Computed values

In6Al6SbAs11 (P222_1, #17) by HSE06 => calculated energy gap including spin-orbit interaction 1.19 eV